Computed values

Crystal; Symmetry; Functional; Result
NaTlCo2Cl8; P-1; r2SCAN+U+rVV10; volume per atom 25.6 Å^3/atom
Tl₂Pt₃SnS₆; P3̄m1, no. 164; DFT-r2SCAN; "Tl-site V_zz -18.5 ×10²¹ V/m²; EFG asymmetry parameter η at the Tl site 0.00; Sn-site V_zz 10.9 ×10²¹ V/m²; EFG asymmetry parameter η at the Sn site 0.00; S-site V_zz -7.50 ×10²¹ V/m²; EFG asymmetry parameter η at the S site 0.45"
Sr₆YSc(BO₃)₆; R3̄, no. 148; DFT-r2SCAN; effective mass of electrons 5.30 mₑ
La₆Au₂NS; P2₁/c, no. 14; r2SCAN+rVV10; "mean La Bader volume 26.5 Å^3; mean Au Bader volume 38.1 Å^3; mean N Bader volume 15.6 Å^3; mean S Bader volume 26.1 Å^3"